Computed values

We ran rev-vdW-DF2 on the band of the Zn-O stretch of O bonded to Hf and Zn (the higher in wavenumber of 2 such; one mode per cell) at the reacting site after the step Hf-O-H* + ZnEt2 → Hf-O-ZnEt* + C2H6 (earlier: HfCl4 binds at O-H and loses Cl as HCl, then H2O replaces the grafted group's Cl with OH, releasing HCl (three times)) on Q³ α-cristobalite SiO2(101) surface (4.9 SiOH nm⁻²) (cell area 1.6 nm²) (remark: the product may have lower forms) and found that its bond length averaged over the stretching bonds is 1.853 Å.

When the band of the C-C stretch of CH3 bonded to C (mixed with the rock of CH3 bonded to C; the higher in wavenumber of 2 such; 2 modes per cell) at the reacting site after the step N-H* + Hf(NEtMe)4 → N-Hf(NEtMe)3* + HNEtMe on β-Si3N4(0001) with surface densities of 6.0 nm⁻² for NH2 and 6.0 nm⁻² for NH (cell area 1.5 nm²) is calculated with PBEsol (remark: the product may have lower forms), the bond length averaged over the stretching bonds is 1.528 Å.